First-principles data

Crystal	Space group	Theory	Result
Y5IrTe4	I4/mmm	r2SCAN+rVV10	free-carrier plasma energy without interband screening 3.21 eV; smallest eigenvalue of the unscreened plasma frequency tensor 0.94 eV; lowest plasmon energy 15.35 eV; solar energy absorption of an opaque layer 61 %; T_vis of a 10 nm film 55 %; width of the hyperbolic region 0.27 eV
RuRh2Pt2	Immm	DFT (r2SCAN)	free-carrier plasma energy without interband screening 7.17 eV; smallest eigenvalue of the unscreened plasma frequency tensor 6.56 eV; plasmonic figure of merit −ε′/ε″ at 633 nm 1.1; solar energy absorption of an opaque layer 17 %; T_vis of a 10 nm film 11 %; width of the hyperbolic region 0.00 eV
La5PSe4	I4/mmm	r2SCAN+rVV10	free-carrier plasma energy without interband screening 4.57 eV; smallest eigenvalue of the unscreened plasma frequency tensor 4.06 eV; lowest plasmon energy 11.38 eV; solar energy absorption of an opaque layer 50 %; T_vis of a 10 nm film 71 %; width of the hyperbolic region 0.00 eV
tetragonal PdRuNb2	P4/mmm	DFT (r2SCAN)	free-carrier plasma energy without interband screening 7.02 eV; smallest eigenvalue of the unscreened plasma frequency tensor 6.87 eV; lowest plasmon energy 9.66 eV; plasmonic figure of merit −ε′/ε″ at 633 nm 0.09; solar energy absorption of an opaque layer 32 %; T_vis of a 10 nm film 14 %
rhombohedral CuPd2W	R3m	DFT (r2SCAN)	free-carrier plasma energy without interband screening 6.05 eV; smallest eigenvalue of the unscreened plasma frequency tensor 4.76 eV; lowest plasmon energy 10.82 eV; plasmonic figure of merit −ε′/ε″ at 633 nm 0.24; solar energy absorption of an opaque layer 33 %; T_vis of a 10 nm film 19 %
SrNi4Ga6	P-6m2	DFT (r2SCAN)	free-carrier plasma energy without interband screening 4.89 eV; smallest eigenvalue of the unscreened plasma frequency tensor 3.43 eV; lowest plasmon energy 14.29 eV; plasmonic figure of merit −ε′/ε″ at 633 nm 0.56; solar energy absorption of an opaque layer 34 %; T_vis of a 10 nm film 29 %
orthorhombic AlNi2La2	Immm	DFT (r2SCAN)	free-carrier plasma energy without interband screening 3.47 eV; lowest plasmon energy 12.25 eV; plasmonic figure of merit −ε′/ε″ at 633 nm 0.14; solar energy absorption of an opaque layer 39 %; T_vis of a 10 nm film 22 %; width of the hyperbolic region 0.00 eV
monoclinic Bi2Pd3Ca	C2/m	DFT (r2SCAN)	free-carrier plasma energy without interband screening 3.76 eV; smallest eigenvalue of the unscreened plasma frequency tensor 2.67 eV; lowest plasmon energy 11.22 eV; plasmonic figure of merit −ε′/ε″ at 633 nm 0.20; solar energy absorption of an opaque layer 42 %; T_vis of a 10 nm film 32 %
tetragonal SnPd5Mg4	P4/mmm	DFT (r2SCAN)	free-carrier plasma energy without interband screening 6.46 eV; smallest eigenvalue of the unscreened plasma frequency tensor 5.87 eV; lowest plasmon energy 12.11 eV; plasmonic figure of merit −ε′/ε″ at 633 nm 1.4; solar energy absorption of an opaque layer 26 %; T_vis of a 10 nm film 47 %
tetragonal ZnRh2NiC	P4/mmm	DFT (r2SCAN)	free-carrier plasma energy without interband screening 2.22 eV; smallest eigenvalue of the unscreened plasma frequency tensor 2.05 eV; lowest plasmon energy 16.24 eV; plasmonic figure of merit −ε′/ε″ at 633 nm 0.17; solar energy absorption of an opaque layer 41 %; T_vis of a 10 nm film 24 %
tetragonal NiLaP	I4_1md	DFT (r2SCAN)	free-carrier plasma energy without interband screening 1.86 eV; smallest eigenvalue of the unscreened plasma frequency tensor 1.72 eV; lowest plasmon energy 14.50 eV; solar energy absorption of an opaque layer 53 %; T_vis of a 10 nm film 30 %; width of the hyperbolic region 0.00 eV
tetragonal AgPd3Sc4	P4/mmm	DFT (r2SCAN)	free-carrier plasma energy without interband screening 6.03 eV; lowest plasmon energy 10.74 eV; plasmonic figure of merit −ε′/ε″ at 633 nm 0.88; solar energy absorption of an opaque layer 38 %; T_vis of a 10 nm film 61 %; width of the hyperbolic region 0.00 eV
LaIn2Sb2	Cmcm	r2SCAN+rVV10	free-carrier plasma energy without interband screening 4.37 eV; smallest eigenvalue of the unscreened plasma frequency tensor 1.28 eV; lowest plasmon energy 12.81 eV; solar energy absorption of an opaque layer 36 %; T_vis of a 10 nm film 16 %; width of the hyperbolic region 0.14 eV
orthorhombic ZnRh2Mg3	Cmmm	DFT (r2SCAN)	free-carrier plasma energy without interband screening 5.20 eV; smallest eigenvalue of the unscreened plasma frequency tensor 4.31 eV; lowest plasmon energy 14.36 eV; plasmonic figure of merit −ε′/ε″ at 633 nm 0.68; solar energy absorption of an opaque layer 34 %; T_vis of a 10 nm film 34 %
ZrRhIn2	Cmcm	DFT (r2SCAN)	free-carrier plasma energy without interband screening 3.27 eV; smallest eigenvalue of the unscreened plasma frequency tensor 2.21 eV; lowest plasmon energy 14.01 eV; plasmonic figure of merit −ε′/ε″ at 633 nm 0.05; solar energy absorption of an opaque layer 42 %; T_vis of a 10 nm film 20 %
hexagonal Ti5Sb3S	P6_3/mcm	DFT (r2SCAN)	free-carrier plasma energy without interband screening 2.49 eV; smallest eigenvalue of the unscreened plasma frequency tensor 2.11 eV; lowest plasmon energy 18.52 eV; solar energy absorption of an opaque layer 45 %; T_vis of a 10 nm film 29 %; width of the hyperbolic region 0.00 eV